Calculations on NaScTi2N4 in R-3m with r2SCAN yield an E_f of -1.67 eV/atom.